At the ωB97X-D3(BJ) level, the transition state of the gas-phase protolysis MoO2Cl2 + PH3 → MoO2(PH2)Cl + HCl (singlet path) shows a forming H–Cl bond length of 1.47 Å and a BO_Mayer(H–Cl) of the forming bond of 0.57.
According to HSE06 ΔSCF on r2SCAN+rVV10 geometries, an N atom (in C6H18N3Sn; bonded to 2 C and Sn) of the adsorbed product of the step O-H* + Sn(NMe2)4 → O-Sn(NMe2)3* + HNMe2 on hydroxylated bixbyite In2O3(111), with 3.4 bridging OH per nm² (coverage 0.56 per nm²) (remark: its lab check passed, but had no case like this; the product may have lower forms) has a N 1s core ionization energy (relative to the vacuum level of the surface with no adsorbate, calibrated using one experimental peak) of 402.96 eV.
According to DFT (PBEsol), the band of the rock of CH3 bonded to Si (the highest in wavenumber of 3 such; 3 modes per cell) at the reacting site before the step O-SiMe3* + WF6 → O-WF5* + SiMe3F (earlier: SiMe3(NMe2) binds at O-H and loses NMe2 as HNMe2) on hydroxylated α-cristobalite SiO2(101) (single silanols, 4.9 OH/nm²) (1.6 nm² supercell) (remark: not checked against measurements) has an IR intensity per cell with the field normal to the surface of 32 km/mol.
According to binary-encounter-Bethe (BEB) theory on Hartree-Fock orbitals with an ωB97M-V threshold, gaseous CBr (name: bromomethylidyne radical) (remark: this method missed its lab check) has a maximum of the total ionization cross section σ_ion(E) for electron collisions of 5.73 Å².
At the r2SCAN molecular dynamics level, the recoil ejection of Cl from the surface of HCl/Ge(100) at a coverage of 1.6 HCl per nm² (starting from the clean p(2×2) buckled-dimer surface) (outward normal impulse on an outermost chlorine atom bound to 1 surface germanium atom, recoil energy 4.036 eV, one trajectory in a 1.28 nm² simulation cell at 0 K) shows a normal translational energy En of Cl at time 13.11 fs of 3.11 eV, a normal translational energy En of Cl at time 24.1 fs of 2.25 eV, a normal translational energy En of Cl at time 41.7 fs of 1.37 eV, a normal translational energy En of Cl at time 61.5 fs of 0.89 eV and a normal translational energy En of Cl at time 85.7 fs of 0.64 eV.
According to r2SCAN meta-GGA, an In atom (with a share of the trapped electrons; neighbours O at 2.10, 2.15, 2.24 and 2.41 Å; nearest metal In at 2.81 Å; 2.6 Å from the defect) at interstitial H (charge -1; as a hydroxyl; nearest metals Ga at 2.4 Å, In at 2.5 Å, In at 2.6 Å, In at 2.6 Å and In at 2.9 Å) in amorphous In-Ga oxide (In:Ga = 2:1) (remark: a learned potential made the glass; it may ionize in a larger cell; metals trap two of the electrons, and in HSE06 such forms are almost never as stable as charge +1) has a number of s electrons gained within the atom's sphere on introducing the defect of 0.14.
According to r2SCAN meta-GGA, Sn on Hf's site in amorphous Hf41Si11N48 (mean over sites) (remark: not checked against measurements; a learned potential made the glass; some hops differ from the host atom's; sites were chosen for an easy hop of the host's atom) has a solute–vacancy binding energy for an adjacent Hf vacancy (positive = attraction) of 0.19 eV.
At the r2SCAN meta-GGA level, an O atom (bonded to 3 In; 2.81 Å from the defect) at an O vacancy (charge 0; the missing O was bonded to 1 In, 1 Ga and 1 Zn; nearest metals Ga at 1.6 Å, In at 1.6 Å, Zn at 2.0 Å, In at 3.3 Å and Zn at 3.4 Å) in amorphous In-Ga-Zn-O (In:Ga:Zn = 2:1:2) (remark: not checked against measurements; a learned potential made the glass; with the core hole its sign may differ) shows a ΔEB(O 1s, initial state) with respect to the pristine-film O average of -0.21 eV and an O 1s binding energy shift without final-state effects, relative to the same atom in the absence of the defect of 0.12 eV.
At the HSE06 hybrid DFT level, Sc on Zr's site in monoclinic ZrO2 (space group P21/c) (charge 0, spin 1/2, about C1 symmetry, nucleus: O with 2 Zr at 2.02 to 2.05 Å and 1 Sc at 2.15 Å, 2.74 Å from the atom with the most spin) (remark: a lower, rearranged state exists) shows an isotropic hyperfine parameter a for ¹⁷O of -3.90 MHz, an axial component of the ¹⁷O hyperfine tensor, (A∥ − A_iso)/2 of -5.05 MHz, a ¹⁷O quadrupolar coupling constant CQ of 0.77 MHz, a quadrupole asymmetry parameter of 0.41, a Voronoi spin population of the atom of 0.027 electrons and a net s-electron spin within the atom's projector augmented-wave sphere of 0.001 electrons.
At the transition-state theory with Eckart tunneling on ωB97M-V//ωB97X-D3(BJ) level, the gas-phase ligand exchange Ir(acac)(cod) + Al(CH3)3 → Ir(CH3)(cod) + Al(acac)(CH3)2 (acac: acetylacetonate, cod: 1,5-cyclooctadiene) (remark: not checked against measurements; a lower saddle may exist; overstated, as the saddle lies below the reactants; the pair may be trapped as a complex) shows a log10 of the bimolecular rate constant in cm³/(molecule·s) at 100 °C (high-pressure limit) of -9.6, a log10 of the bimolecular rate constant in cm³/(molecule·s) at 200 °C (high-pressure limit) of -10.4, a log10 of the bimolecular rate constant in cm³/(molecule·s) at 300 °C (high-pressure limit) of -11.3 and a log10 of the bimolecular rate constant in cm³/(molecule·s) at 400 °C (high-pressure limit) of -11.9.
At the r2SCAN with HSE06 band edges + a polaron self-interaction correction level, a Ca_{Si} center in silicon carbodiimide nitride (Si2CN4) (space group Aea2, #41) (at chemical potentials of -4.06 eV (Ca) and -2.98 eV (Si) with respect to the elemental reference phases) (remark: the host itself is unstable; the chemical potentials are unsure; not converged with the cell's size; not checked against measurements) shows a defect formation energy of the -1 charge state for EF at the valence band edge of 6.49 eV.
According to a mean-field microkinetic model on optB88-vdW//rev-vdW-DF2 (worse than guessing on published processes), thermal ALD of Ir on Ir(111) from Ir(CH2CHCH2)(CO)3, then N2O (doses: 10 Pa for 2 s then 100 Pa for 10 s, with 5 s purges) (remark: this model missed its lab check; the model has no sink for the precursor's carbon, so any that stays limits growth; near this end, growth that counts as self-limited may still rise with the dose) has a lower limit of the ALD temperature window (scanned from 50 to 400 °C) of 225 °C.
At the r2SCAN with HSE06 band edges + a polaron self-interaction correction level, an Au_{Zn} center in zinc blende ZnS (space group F-43m, #216) (remark: this method missed its lab check on levels) shows a zero-phonon line (ZPL) for electron capture at q = 0 of 2.08 eV, a relaxation energy for electron capture in charge state 0 of 0.28 eV, a mean phonon energy Eph for capture of an electron by the 0 charge state of 29 meV, a lower bound on the HR factor for electron capture at charge 0 of 9.7, a classical barrier for nonradiative electron capture in the 0 charge state of 2.87 eV and a photoluminescence linewidth at 300 K for recombination of a conduction-band electron with the defect in charge state 0 of 0.30 eV.
At the rev-vdW-DF2 level, solid C4H10BCl3O (SMILES CC[O+](CC)[B-](Cl)(Cl)Cl) (molecular crystal, space group Pbcn, 8 formula units per primitive cell) (remark: this method missed its lab check on differences between like compounds; probably too high, as the crystal has no thermal expansion or disorder) shows an entropy change on sublimation at 298 K and 1 bar of 196 J/(mol K).
At the ωB97M-V//ωB97X-D3(BJ) level, the gas-phase reaction TaI5 + HBr → TaBrI4 + HI (remark: this method missed its lab check on activation energies) shows a 298 K activation enthalpy for the singlet channel measured from the separated-reactant asymptote of 14.8 kJ mol⁻¹.
According to RPBE+D4, interstitial O at the coincidence interface of Pnma NiSi(010) with two sheets of graphene (1 solute per 1.13 nm², 4:21 surface-cell coincidence, twist 12.6°, graphene strain 2.4% and 1%) (remark: not checked against measurements; an idealized interface, with no sites tried inside the graphene) has a segregation energy from its most stable form, which pushes one Ni off its site into an interstice, in bulk NiSi (negative if bound) (most stable site) of -3.72 eV.
At the r2SCAN+rVV10 level, (0001)-oriented wurtzite Al0.75Y0.25N between shorted (110)-oriented molybdenum electrodes (8 cation planes thick, ordered alloy with zigzag chains of the rarer cation, bcc Mo strained to fit the film, single domain, planes counted from the interface that the polarization points away from) (remark: not checked against measurements; the electrode is strained by up to 5.1%; an interface reacted) shows a PDOS of cation plane 1 at the Fermi level of 0.044 per eV per cation, a PDOS of cation plane 2 at the Fermi level of 0.0031 per eV per cation, a PDOS of cation plane 3 at the Fermi level of 0.00053 per eV per cation, a PDOS of cation plane 4 at the Fermi level of 7.7e-05 per eV per cation, a PDOS of cation plane 5 at the Fermi level of 0.00012 per eV per cation and a PDOS of cation plane 6 at the Fermi level of 0.0013 per eV per cation.
According to TASK on r2SCAN+rVV10 geometries, 2H-MoSe2 (P63/mmc) with Ge on 2.08% of the Se sites (6.7×10²⁰ cm⁻³) (bulk layered crystal, periodic array of neutral dopants, at the undoped r2SCAN+rVV10 lattice, no spin-orbit coupling) (remark: not checked against measurements) has a computed average energy of the Ge p in-gap band measured from the valence-band maximum of 0.61 eV, a computed lower bound of the Ge p defect band in the gap, referenced to the VB edge of 0.55 eV, a computed upper edge of the Ge p gap level relative to the VBM of 0.72 eV, a Ge p gap-state occupancy of 0.0 % and a Ge share of the in-gap Ge p level of 29 %.
According to DFT (PBEsol), Si at the Σ7 (321)[-111] symmetric tilt grain boundary in bcc W (area per solute atom of 0.94 nm²) (remark: only its sign in r2SCAN was checked against measurements) has an effect of solute on work of separation, per solute atom, Rice-Wang (positive = cohesion-enhancing, negative = embrittling), without solute rearrangement to other surface sites of -0.18 eV.
At the r2SCAN on r2SCAN+rVV10 geometries level, a Cl atom (in Cl3Hf; bonded to Hf) of reacted HfCl4 (split into Cl3Hf (on O and Y) and Cl (on Y)) on bare (111) slab of bixbyite-phase Y2O3 (adsorption density 0.52 nm⁻²) (remark: other products may be lower) shows a Q_Bader of Cl (ground state) of -0.66 e, an atoms-in-molecules (AIM) charge on Cl with the core vacancy present and its charge counted of 0.08 e and an adsorbate's uptake of Bader electrons in response to core ionisation (overstates the charge transfer) of 0.25.
At the r2SCAN+rVV10 on rev-vdW-DF2 geometries level, an ordered monolayer of the phosphonic acid C12H27O3P (R-PO(OH)2 → RPO3H* + H*, R = dodecyl, H* on a surface anion) on unmodified AlN (10-10) surface (3.24 molecules per square nanometre, with 1 in the computational cell) (remark: not checked against measurements; protons moved, so the layer isn't quite the equation's product) shows a reaction energy per molecule relative to the uncoated surface and gas-phase molecules (negative = favorable) of -7.80 eV.
According to r2SCAN+rVV10, pristine p(2×2)-reconstructed Si0.5Ge0.5(100) slab with tilted dimers after Br adsorption at 8.2 per nm² (surface unit cell of 1.23 nm²) (remark: a rebuilt layer, which a real surface needn't reach; one random arrangement of the alloy) has a mean q_Bader(Si) before modification, lifted surface Si bonded to 2 added Br atoms of 0.12 e and a mean Bader charge after the modification, lifted surface Si bonded to 2 Br of the added atoms of 1.39 e.
According to r2SCAN meta-GGA, an O vacancy near the interface of nitrided SiO2 on Si0.75Ge0.25(110) strained to Si (0.6 Å into the amorphous SiO2 from interface 1, at a site bonded to 2 Si, Fermi level at the VBM of Si0.75Ge0.25, against O2 molecules) (remark: one site in one model; not checked against measurements) has an E^f (q = 0) of 4.35 eV.
According to r2SCAN+rVV10//rev-vdW-DF2, the reaction Ni(dmap)2* → Ni(dmap)* + dmap* on Al-terminated NiAl(100) (dmap: 1-dimethylamino-2-propoxide) (remark: the same calculation in rev-vdW-DF2 missed its lab check) has an ETS relative to the gas-phase reactant of -5.66 eV.